Computed values

At the r²SCAN level, Ca4BiAsO (I4mm) shows an electron DOS mass mde of 0.37 m_e, an effective density of states for electrons at room temperature of 5.6e+18 cm⁻³, an E_CB2 − E_CB1 of 0.33 eV, a mh of 0.42 m_e, a hole DOS effective mass of 1.0 m_e and a 300 K effective density of valence-band states NV of 2.6e+19 cm⁻³.
At the r2SCAN+rVV10 level, RbGa3S5 (P2_1/c) shows an electron DOS mass mde of 0.44 m_e, an effective density of states for electrons at room temperature of 7.3e+18 cm⁻³, an E_CB2 − E_CB1 of 0.26 eV, a mh of 2.6 m_e, a hole DOS effective mass of 3.1 m_e and a 300 K effective density of valence-band states NV of 1.4e+20 cm⁻³.
At the r2SCAN+rVV10 level, CsYCdS3 (Cmcm) shows an electron DOS mass mde of 0.97 m_e, an effective density of states for electrons at room temperature of 2.4e+19 cm⁻³, an E_CB2 − E_CB1 of 0.17 eV, a mh of 1.7 m_e, a hole DOS effective mass of 3.0 m_e and a 300 K effective density of valence-band states NV of 1.3e+20 cm⁻³.
At the r2SCAN+rVV10 level, C16H16N6O12 (P-1) shows an electron DOS mass mde of 3.7 m_e, an effective density of states for electrons at room temperature of 1.8e+20 cm⁻³, an E_CB2 − E_CB1 of 0.28 eV, a hole DOS effective mass of 24 m_e, a 300 K effective density of valence-band states NV of 3e+21 cm⁻³ and an E(VB) − E(VB−1) of 0.00 eV.
At the r2SCAN+rVV10 level, Tl3Sm2BiSe6 (C2/m) shows an electron DOS mass mde of 0.29 m_e, an effective density of states for electrons at room temperature of 4e+18 cm⁻³, an E_CB2 − E_CB1 of 0.70 eV, a mh of 0.38 m_e, a hole DOS effective mass of 0.39 m_e and a 300 K effective density of valence-band states NV of 6.1e+18 cm⁻³.
According to r²SCAN, ordered TlIn0.5Al0.5F3 (R-3) has an electron DOS mass mde of 1.9 m_e, an effective density of states for electrons at room temperature of 6.5e+19 cm⁻³, an E_CB2 − E_CB1 of 0.73 eV, a mh of 2.2 m_e, a hole DOS effective mass of 2.0 m_e and a 300 K effective density of valence-band states NV of 7.2e+19 cm⁻³.
At the r2SCAN+U level, NiInGaF6 (P312) shows an electron DOS mass mde of 4.2 m_e, an effective density of states for electrons at room temperature of 2.1e+20 cm⁻³, a CB1–CB2 separation within the CBM spin channel of 0.09 eV, an energy separation to the opposite-spin conduction band minimum of 0.37 eV, a mh of 1.7 m_e and a hole DOS effective mass of 1.7 m_e.
According to r²SCAN, CaYAgSe3 (P2_1/m) has an electron DOS mass mde of 0.56 m_e, an effective density of states for electrons at room temperature of 1.1e+19 cm⁻³, an E_CB2 − E_CB1 of 0.36 eV, a mh of 0.81 m_e, a hole DOS effective mass of 1.8 m_e and a 300 K effective density of valence-band states NV of 6e+19 cm⁻³.
At the r2SCAN+U+rVV10 level, K2Fe2Br7 (P-1) shows an electron DOS mass mde of 17 m_e, an effective density of states for electrons at room temperature of 1.7e+21 cm⁻³, a CB1–CB2 separation within the CBM spin channel of 0.00 eV, an energy separation to the opposite-spin conduction band minimum of 1.54 eV, a mh of 36 m_e and a hole DOS effective mass of 7.2 m_e.
According to r²SCAN, Y3IrO6 (R-3) has an electron DOS mass mde of 11 m_e, an effective density of states for electrons at room temperature of 9.1e+20 cm⁻³, an E_CB2 − E_CB1 of 0.00 eV, a mh of 8.5 m_e, a hole DOS effective mass of 12 m_e and a 300 K effective density of valence-band states NV of 1.1e+21 cm⁻³.
At the r²SCAN level, phosgenite (Pb2(CO3)Cl2) shows an electron DOS mass mde of 0.86 m_e, an effective density of states for electrons at room temperature of 2e+19 cm⁻³, an E_CB2 − E_CB1 of 0.20 eV, a mh of 1.1 m_e, a hole DOS effective mass of 2.3 m_e and a 300 K effective density of valence-band states NV of 8.9e+19 cm⁻³.
At the r2SCAN+rVV10 level, CaGe3Cl8 (Cm) shows an electron DOS mass mde of 2.7 m_e, an effective density of states for electrons at room temperature of 1.1e+20 cm⁻³, an E_CB2 − E_CB1 of 0.10 eV, a mh of 0.59 m_e, a hole DOS effective mass of 2.6 m_e and a 300 K effective density of valence-band states NV of 1e+20 cm⁻³.
At the r2SCAN+rVV10 level, ThSe2 (Pnma) shows an electron DOS mass mde of 0.78 m_e, an effective density of states for electrons at room temperature of 1.7e+19 cm⁻³, an E_CB2 − E_CB1 of 0.64 eV, a mh of 0.55 m_e, a hole DOS effective mass of 0.59 m_e and a 300 K effective density of valence-band states NV of 1.1e+19 cm⁻³.
At the r2SCAN+U level, MnPaAsO6 (P-31c) shows an electron DOS mass mde of 12 m_e, an effective density of states for electrons at room temperature of 1.1e+21 cm⁻³, a CB1–CB2 separation within the CBM spin channel of 0.00 eV, a mh of 3.1 m_e, a hole DOS effective mass of 7.4 m_e and a 300 K effective density of valence-band states NV of 5e+20 cm⁻³.
According to r2SCAN+rVV10, CsCrP2Se2S5 (C2) has an electron DOS mass mde of 8.2 m_e, an effective density of states for electrons at room temperature of 5.9e+20 cm⁻³, a CB1–CB2 separation within the CBM spin channel of 0.02 eV, a mh of 6.5 m_e, a hole DOS effective mass of 5.6 m_e and a 300 K effective density of valence-band states NV of 3.4e+20 cm⁻³.
According to r2SCAN+rVV10, Cs3Rb2KI6 (C2/m) has an electron DOS mass mde of 0.35 m_e, an effective density of states for electrons at room temperature of 5.1e+18 cm⁻³, an E_CB2 − E_CB1 of 0.47 eV, a mh of 2.8 m_e, a hole DOS effective mass of 4.7 m_e and a 300 K effective density of valence-band states NV of 2.5e+20 cm⁻³.
According to r²SCAN, Ba3MgH8 (P6_3mc) has an electron DOS mass mde of 1.7 m_e, an effective density of states for electrons at room temperature of 5.4e+19 cm⁻³, an E_CB2 − E_CB1 of 0.00 eV, a mh of 1.6 m_e, a hole DOS effective mass of 1.5 m_e and a 300 K effective density of valence-band states NV of 4.8e+19 cm⁻³.
At the r2SCAN+rVV10 level, C22H4F10N4O2 (P-1) shows an electron DOS mass mde of 3.1 m_e, an effective density of states for electrons at room temperature of 1.4e+20 cm⁻³, an E_CB2 − E_CB1 of 0.60 eV, a mh of 1.7 m_e, a hole DOS effective mass of 3.5 m_e and a 300 K effective density of valence-band states NV of 1.6e+20 cm⁻³.
At the r2SCAN+rVV10 level, SnS2 (R-3m) shows an electron DOS mass mde of 0.93 m_e, an effective density of states for electrons at room temperature of 2.3e+19 cm⁻³, an E_CB2 − E_CB1 of 3.38 eV, a mh of 0.96 m_e, a hole DOS effective mass of 4.4 m_e and a 300 K effective density of valence-band states NV of 2.4e+20 cm⁻³.
At the r²SCAN level, SnB2S4 (Cccm) shows an electron DOS mass mde of 1.4 m_e, an effective density of states for electrons at room temperature of 4.1e+19 cm⁻³, an E_CB2 − E_CB1 of 0.18 eV, a mh of 0.68 m_e, a hole DOS effective mass of 2.2 m_e and a 300 K effective density of valence-band states NV of 7.9e+19 cm⁻³.
At the r2SCAN+rVV10 level, Ra2SbI (R-3m) shows an electron DOS mass mde of 1.0 m_e, an effective density of states for electrons at room temperature of 2.6e+19 cm⁻³, an E_CB2 − E_CB1 of 1.62 eV, a mh of 3.0 m_e, a hole DOS effective mass of 9.3 m_e and a 300 K effective density of valence-band states NV of 7.1e+20 cm⁻³.
According to r²SCAN, Rb4AgCu3F12 (I4/mmm) has an electron DOS mass mde of 3.4 m_e, an effective density of states for electrons at room temperature of 1.5e+20 cm⁻³, a CB1–CB2 separation within the CBM spin channel of 0.01 eV, a mh of 0.61 m_e, a hole DOS effective mass of 2.1 m_e and a 300 K effective density of valence-band states NV of 7.9e+19 cm⁻³.
According to r²SCAN, Ca3Ga2N4 (C2/c) has an electron DOS mass mde of 0.28 m_e, an effective density of states for electrons at room temperature of 3.7e+18 cm⁻³, an E_CB2 − E_CB1 of 0.26 eV, a mh of 0.80 m_e, a hole DOS effective mass of 0.95 m_e and a 300 K effective density of valence-band states NV of 2.3e+19 cm⁻³.
According to r²SCAN, RbIrTeO6 (P312) has an electron DOS mass mde of 28 m_e, an effective density of states for electrons at room temperature of 3.8e+21 cm⁻³, a CB1–CB2 separation within the CBM spin channel of 0.00 eV, a mh of 2.1 m_e, a hole DOS effective mass of 4.2 m_e and a 300 K effective density of valence-band states NV of 2.2e+20 cm⁻³.